| crystal | system | functional | remark | result |
|---|---|---|---|---|
| amorphous SiO2 surface bearing 4.1 OH groups per nm² | reaction Ru(tmm)(CO)3 → Ru(tmm)(CO)2* + CO (Ru(tmm)(CO)3 = tricarbonyl(trimethylenemethane)ruthenium) at a full inhibitor layer of trimethoxy(phenyl)silane (bound by SiPh(OMe)3 + H* → SiC8H11O2* + CH4O; 2.1 per nm²), less one molecule per cell,, 1.45 nm² cell | r2SCAN+rVV10 | an unconfirmed saddle; one patch of a glass that a learned potential made; the reference layer relaxed to a lower form; the slab has a lower form | reacting Ru-O distance at the transition state 2.73 Å; reacting Ru-C distance at the transition state 2.81 Å |
| clean copper (111) surface | reaction RuO4 → RuO3* + O* at a full inhibitor layer of ethanol (bound by EtOH → C2H5O* + ½ H2; 4.7 per nm²), less one molecule per cell,, 1.48 nm² cell | r2SCAN+rVV10 | an unconfirmed saddle; the inhibitors move aside, over an unknown barrier | reacting Ru-O distance at the transition state 2.07 Å; reacting Ru-Cu distance at the transition state 2.60 Å; reacting O-Cu distance at the transition state 2.40 Å |
| amorphous Si3N4 with 4.3 NH2 and 4.3 NH per nm² | reaction [C2H3O2]* + Ru(tmm)(CO)3 → [C2H3O2]Ru(tmm)(CO)2* + CO (Ru(tmm)(CO)3 = tricarbonyl(trimethylenemethane)ruthenium) at a full inhibitor layer of acetic acid (bound by AcOH + NH2* → C2H3O2* + NH3; 4.3 per nm²), less one molecule per cell,, 1.16 nm² cell | r2SCAN+rVV10 | an unconfirmed saddle; one patch of a glass that a learned potential made; the slab has a lower form | reacting Ru-O distance at the transition state 2.68 Å; reacting Ru-C distance at the transition state 2.78 Å |
| clean TiN(100) surface | reaction [CHO2]* + Ru(tmm)(CO)3 → [CHO2]Ru(tmm)(CO)2* + CO (Ru(tmm)(CO)3 = tricarbonyl(trimethylenemethane)ruthenium) at a full inhibitor layer of HCOOH (bound by HCOOH → CHO2* + ½ H2; 5.6 per nm²), less one molecule per cell,, 1.78 nm² cell | r2SCAN+rVV10 | - | reacting Ru-O distance at the transition state 3.70 Å; reacting Ru-C distance at the transition state 2.98 Å |
| OH-terminated disordered RuO2 layer on Ru(0001) at 3.8 OH/nm², modelling native ruthenium oxide | reaction Ru(tmm)(CO)3 → Ru(tmm)(CO)2* + CO (Ru(tmm)(CO)3 = tricarbonyl(trimethylenemethane)ruthenium) at a full inhibitor layer of bis(dimethylamino)dimethylsilane (bound by SiMe2(NMe2)2 + H* → SiC4H12N* + C2H7N; 1.9 per nm²), less one molecule per cell,, 1.57 nm² cell | r2SCAN+rVV10 | an unconfirmed saddle; one patch of a glass that a learned potential made | reacting Ru-O distance at the transition state 2.51 Å; reacting Ru-C distance at the transition state 2.45 Å |
| clean ruthenium (0001) surface | reaction RuO4 → RuO3* + O* at a full inhibitor layer of pivalic acid (bound by tBuCOOH → C5H9O2* + ½ H2; 3.8 per nm²), less one molecule per cell,, 1.57 nm² cell | r2SCAN+rVV10 | an unconfirmed saddle; other bonds change too | d_short(Ru-O) of the reacting pairs at the TS 2.03 Å; longer of the two Ru-O distances involved in the reaction at the transition state 2.50 Å |
| amorphous HfO2 surface bearing 6.7 OH groups per nm² | reaction Ru(tmm)(CO)3 → Ru(tmm)(CO)2* + CO (Ru(tmm)(CO)3 = tricarbonyl(trimethylenemethane)ruthenium) at a full inhibitor layer of butylphosphonic acid (bound by BuPO3H2 + OH* → PC4H10O3* + H2O; 3.3 per nm²), 1.19 nm² cell | r2SCAN+rVV10 | an unconfirmed saddle; one patch of a glass that a learned potential made | reacting Ru-O distance at the transition state 2.74 Å; reacting Ru-C distance at the transition state 2.94 Å |
| hydroxylated monoclinic ZrO2(-111), with 4.5 bridging OH per nm² | reaction Ru(tmm)(CO)3 → Ru(tmm)(CO)2* + CO (Ru(tmm)(CO)3 = tricarbonyl(trimethylenemethane)ruthenium) at a full inhibitor layer of bis(dimethylamino)dimethylsilane (bound by SiMe2(NMe2)2 + H* → SiC4H12N* + C2H7N; 2.3 per nm²), less one molecule per cell,, 1.33 nm² cell | r2SCAN+rVV10 | an unconfirmed saddle | reacting Ru-O distance at the transition state 2.64 Å; reacting Ru-C distance at the transition state 2.56 Å |
| a-WO3 surface (4.1 OH nm⁻²) representing the native oxide of tungsten | reaction [C4H10O3P]* + Ru(tmm)(CO)3 → [C4H10O3P]Ru(tmm)(CO)2* + CO (Ru(tmm)(CO)3 = tricarbonyl(trimethylenemethane)ruthenium) at a full inhibitor layer of butylphosphonic acid (bound by BuPO3H2 + OH* → PC4H10O3* + H2O; 1.4 per nm²), less one molecule per cell,, 1.46 nm² cell | r2SCAN+rVV10 | an unconfirmed saddle; one patch of a glass that a learned potential made | reacting Ru-O distance at the transition state 2.69 Å; reacting Ru-C distance at the transition state 2.69 Å |
| w-CoO(0001) with a bridging OH density of 5.7 × 10¹⁴ cm⁻² (Co native oxide model) | reaction Ru(tmm)(CO)3 → Ru(tmm)(CO)2* + CO (Ru(tmm)(CO)3 = tricarbonyl(trimethylenemethane)ruthenium) at a full inhibitor layer of acetylacetone (enol) (bound by Hacac + OH* → C5H7O2* + H2O; 2.8 per nm²), 1.40 nm² cell | r2SCAN+rVV10 | - | reacting Ru-O distance at the transition state 2.96 Å; reacting Ru-C distance at the transition state 3.05 Å |